{"compound": "tetragonal AgGa5S8", "space_group": "#111", "method": "r²SCAN", "one-dimensional rms displacement of Ag atoms at 0 K [Å]": 0.053, "one-dimensional rms displacement of Ga atoms at 0 K [Å]": 0.044, "one-dimensional rms displacement of S atoms at 0 K [Å]": 0.052}